First-principles data

Q: What does r2SCAN+rVV10 give for interstitial O near the interface of amorphous HfO2 on monolayer MoS2 (0.4 Å into the monolayer MoS2 from interface 1, bonded to 3 Hf at charge +1, bonded to 3 Hf at charge -2) (remark: one site in one model; shallow levels aren't counted; includes a wider rearrangement of the stack; the defect moves or rebonds away from this site; its depth differs with its charge)?
A: The stable defect charge at E$_F$ = E$_V$ of 1L-MoS$_2$ is 0.00 e and the stable charge state with the Fermi level at the conduction band minimum of monolayer MoS$_2$ is -2 e.